1. Rb2MnF5Br (space group I4mm): PBEsol calculated energy band gap 1.94 eV
2. In2Se5S (space group P1): r²SCAN+D3(BJ) calculated energy band gap 0.86 eV
3. Cd$_2$Zn$_4$SeS$_5$ (space group P1, triclinic), uniaxial strain ∥ [001]: +2%: DD-RSH-CAM calculated energy band gap 3.17 eV
4. Ga2AlP3 (space group P3m1), on the lattice of Ga2AlAs3: DSH calculated energy band gap 2.06 eV
5. CaMg2Ga2N4 (space group Cm), on the lattice of CaMg2Al2N4: GW (G0W0@r²SCAN) calculated energy band gap 3.24 eV
6. Heusler FeCo$_2$Ge, uniaxial strain ∥ [111]: -0.8%: LAK calculated energy band gap 0.00 eV
7. rhombohedral BTO, (10$\bar{1}$0) plane strained biaxially by +1%: HSE06 calculated energy band gap 3.76 eV; vs expt.: BaTiO3 (P4mm): band gap = 3.1 eV (undoped, approximate)
8. Ta$_8$Zr$_3$Nb (space group C2/m, monoclinic): r²SCAN calculated energy band gap 0.00 eV
9. WRh$_7$ (space group Fm$\bar{3}$m, cubic): HSE06 calculated energy band gap 0.00 eV
10. Rb$_2$CrH$_5$ (space group P4/mmm, tetragonal): PBEsol (remark: not the ground state) calculated energy band gap 0.89 eV
11. CsInO$_2$ (space group R$\bar{3}$m, rhombohedral): GW (G0W0@PBEsol) calculated energy band gap 3.27 eV
12. CsNaMgO$_2$ (space group C2/c, monoclinic): r²SCAN+D3(BJ)-ATM calculated energy band gap 4.00 eV
13. Fe$_7$Al$_2$ (space group P$\bar{3}$m1, trigonal), (0001) plane strained biaxially by +2.4%: HSE06 calculated energy band gap 0.00 eV
14. Pt$_3$Se$_4$Te$_2$ (space group P3m1, trigonal), at a pressure of 0.5 GPa: HSE06+D3(BJ) calculated energy band gap 0.00 eV
15. Mg$_2$Pb$_3$S$_5$ (space group R$\bar{3}$m, rhombohedral), uniaxial strain ∥ [1$\bar{1}$00]: +1%: HSE06 calculated energy band gap 0.77 eV
16. Pb$_2$CdSn$_2$S$_5$ (space group R$\bar{3}$m, rhombohedral): HISS calculated energy band gap 0.73 eV
17. RbNa$_2$As (space group R$\bar{3}$m, rhombohedral): CAM-B3LYP calculated energy band gap 2.80 eV
18. ZnSiN$_2$ (zinc silicon nitride) (space group R3m, rhombohedral), -1.5% (10$\bar{1}$0) biaxial strain, out-of-plane dimension fixed: ωB97X calculated energy band gap 7.27 eV
19. ordered In$_{2.5}$Ga$_{0.5}$AsBi$_2$ (space group C2, monoclinic): PBEsol calculated energy band gap 0.00 eV
20. Ga2SSe2 (space group Imm2), +2% biaxial strain in the (001) plane, other dimensions held: M06 calculated energy band gap 2.92 eV
21. delafossite YCuO$_2$ (space group R$\bar{3}$m, rhombohedral): GW (G0W0@r²SCAN) calculated energy band gap 3.66 eV; vs expt.: YCuO2 (phase not stated): optical gap = 3.5 eV
22. CdGa$_2$SiAs$_4$ (space group I$\bar{4}$2m, tetragonal): LAK calculated energy band gap 1.20 eV
23. rhombohedral KNbO3 (space group R3m): DSH calculated energy band gap 4.66 eV
24. YRh$_2$B$_2$C (space group I4/mmm, tetragonal): MS2 calculated energy band gap 0.00 eV
25. NbW$_3$RuC$_5$ (space group P3m1, trigonal): HSE06 calculated energy band gap 0.00 eV
26. InTaSe4 (space group P2/c), +2% uniaxial strain along [100]: HSE06 calculated energy band gap 0.27 eV
27. Ag2GeSeTe2 (space group Cmc21): r²SCAN calculated energy band gap 0.17 eV
28. Zr2As (space group P4/nmm): HSE06 calculated energy band gap 0.00 eV
29. TlF (space group P4/nmm), at 1.5 GPa: r²SCAN+rVV10 calculated energy band gap 2.95 eV
30. BeMn$_3$Se$_4$ (space group Cm, monoclinic): HSEsol calculated energy band gap 3.08 eV
31. CaThI$_4$Br$_2$ (space group C2, monoclinic): HSE06+D3(BJ) calculated energy band gap 3.68 eV
32. SrLaNO (space group R3m, rhombohedral): LDA calculated energy band gap 1.53 eV